Computed values

cesium selenide [Fdd2] / PBEsol / a 10.56 Å / unit-cell parameter b 19.25 Å / unit-cell parameter c 5.429 Å / ρ 4.151 g/cm3 / mean nearest-neighbour distance 3.463 Å / shortest interatomic distance 3.463 Å; vs experiment: Cs2Se (phase not stated): density 4.39 g/cm³ (pycnometric)
Ti2WSi2 (titanium tungsten silicide) [P4/mbm] / r2SCAN / a 6.511 Å / unit-cell parameter c 3.459 Å / ρ 7.604 g/cm3 / mean nearest-neighbour distance 2.466 Å / average bond length from Ti to its 6 closest atoms 2.593 Å
Ca5AuSi2 [Fmmm], Al substituting for Si, 1 in 8 / r2SCAN / density of states within about 0.4 eV of the Fermi energy 0.571 states/eV per atom
molybdenum phosphide [P3m1] / SCAN+rVV10 / density of states within about 0.4 eV of the Fermi energy 0.389 states/eV per atom